Simulation summary

## Cd4Hg2Se4TeS (space group Cm)
Stillinger-Weber (force field) results
shear sound speed (polycrystalline): 1.991 km/s
Debye temperature from elastic constants: 217.1 K

## BaPtSnSi2 (space group I4mm)
GGA-PBEsol results
shear sound speed (polycrystalline): 2.429 km/s
Debye temperature from elastic constants: 289.2 K

## ordered Sn0.2Si0.8C (space group R3m)
GGA-PBEsol results
shear sound speed (polycrystalline): 5.969 km/s
Debye temperature from elastic constants: 871.5 K

## Sr2Sn4SbAs3 (space group Cm)
GGA-PBEsol results
shear sound speed (polycrystalline): 2.267 km/s
Debye temperature from elastic constants: 245.5 K